Simulation summary

At the vdW-DF2 level, YNbSi(100) surface in No. 139 (5.9 Å slab) shows an E_vac − EF of 3.32 eV.
According to OFR2, IrRhZnAl in No. 216 (remark: doubtful: it includes the strain energy of another functional's geometry) has a formation energy from the elements of -0.70 eV per atom.